Simulation summary

DFT-PBEsol run on ordered MgSe0.5Te0.5 [R3m, No. 160], (0001)-plane biaxial strain: -2.4% finished: calculated smallest valence-to-conduction band gap at the same k-point = 1.545 eV
DFT-PBEsol run on YKS2 [P-3m1, No. 164], lattice fixed to that of KBiS2 finished: calculated smallest valence-to-conduction band gap at the same k-point = 3.020 eV
CAM-B3LYP run on Mg2Zn5S7 [R3m] finished: calculated smallest valence-to-conduction band gap at the same k-point = 6.262 eV
DFT-HSE06 run on InScLaN3 [Imm2, No. 44], lattice fixed to that of YScInN3 finished: calculated smallest valence-to-conduction band gap at the same k-point = 1.682 eV
WC run on Zn2SrO3 [Cmmm, No. 65] finished: calculated smallest valence-to-conduction band gap at the same k-point = 1.297 eV
GLLB-SC run on Sr3NF3 [P2_1/m, No. 11], lattice fixed to that of Ba3NF3 finished: calculated smallest valence-to-conduction band gap at the same k-point = 4.603 eV
DFT-HSE06 run on TiAuGa [F-43m] finished: calculated smallest valence-to-conduction band gap at the same k-point = 1.370 eV
DFT-HSE06 run on HgSe [P3221], -0.75% uniaxial strain along [1-100] finished: calculated smallest valence-to-conduction band gap at the same k-point = 2.110 eV; vs observed: unstrained HgSe (F-43m): band gap = 0.0 eV (zero-gap material)
DFT-HSE06 run on ordered Mg0.75Zn0.25O [Pmm2, No. 25], (001)-plane biaxial strain: -1.5% finished: calculated smallest valence-to-conduction band gap at the same k-point = 4.663 eV
N12-SX run on SnGe4S2Te3 [Cm, No. 8] finished: calculated smallest valence-to-conduction band gap at the same k-point = 0.619 eV
HISS run on KMg2Cd2P3 [R-3m], on the lattice of KMg2Cd2As3 finished: calculated smallest valence-to-conduction band gap at the same k-point = 1.556 eV
LAK run on scheelite-type silver periodate finished: calculated smallest valence-to-conduction band gap at the same k-point = 0.911 eV
DD-r²SCANH run on BiSb3STe5 [R3m, No. 160] finished: calculated smallest valence-to-conduction band gap at the same k-point = 0.544 eV
DFT-HSE06 run on HgCdZn2S3Se [Pm, No. 6], under biaxial strain of +2.4% in the (001) plane, other dimensions fixed finished: calculated smallest valence-to-conduction band gap at the same k-point = 1.419 eV, E_strain = 11.52 meV per atom, ⟨σ∥⟩ (tension positive) = 3.112 GPa
evGW0@r²SCAN run on Pb2Hg3Te5 [I-4m2] finished: calculated smallest valence-to-conduction band gap at the same k-point = 1.065 eV
LAK run on TiGeP2O [Cc] finished: calculated smallest valence-to-conduction band gap at the same k-point = 1.302 eV